With r2SCAN+rVV10 shifted to the HSE06 gap, we obtain for C12H12BN8O4PbRe (No. 2) a photon energy at which the direct absorption coefficient reaches 1 μm⁻¹ of 4.49 eV, a calculated offset of the absorption onset above the band gap of 0.21 eV, a photon energy at which the direct absorption coefficient reaches 10 μm⁻¹ of 5.20 eV, a direct optical absorption coefficient α at λ = 589 nm of 0.00 per μm and an ideal solar cell efficiency η (thickness L = 0.5 μm, direct absorption) of 0.0 %.
With r2SCAN, we obtain for Sr2Zn12Al5 (R-3m) a R at λ = 450 nm of 75 %, a R at λ = 550 nm of 75 %, a R at λ = 633 nm of 74 % and a R at λ = 650 nm of 73 %.
Calculations on Al4CuCa (No. 63) with r2SCAN yield a R at λ = 450 nm of 67 %, a R at λ = 550 nm of 65 %, a R at λ = 633 nm of 63 % and a R at λ = 650 nm of 63 %.
Calculations on Zn2ScY3 (No. 26) with r2SCAN yield an unscreened Drude plasma energy of 1.35 eV, a minimum unscreened plasma energy over polarizations of 1.25 eV, a lowest plasmon energy of 12.71 eV, a Q_LSP (−ε′/ε″) at 633 nm of 0.13, a percentage of solar radiation absorbed by an opaque slab of 44 % and a T_lum (film thickness 10 nm) of 28 %.